DFT results

When monoclinic TiTaTe4 (#10) is calculated with r²SCAN+rVV10, the total DOS at the Fermi energy calculated with SOC is 0.54 per eV per atom.

When monoclinic Cu3SnSe3S (#8) is calculated with r2SCAN meta-GGA, the total DOS at the Fermi energy calculated with SOC is 0.48 per eV per atom.

When tetragonal Mo5RhIr4 (#123) is calculated with r2SCAN meta-GGA, the total DOS at the Fermi energy calculated with SOC is 0.47 per eV per atom.

We ran r2SCAN meta-GGA on triclinic V2Ni4Pt3 (#2) and found that its total DOS at the Fermi energy calculated with SOC is 1.00 per eV per atom and its cohesive energy per atom with spin-orbit coupling (SOC) is 5.08 eV/atom.